| formula | symmetry | theory | atomic volume [Å³/atom] |
|---|---|---|---|
| orthorhombic TaW3Ru2 | Cmm2, #35 | DFT (LDA) | 15.0 |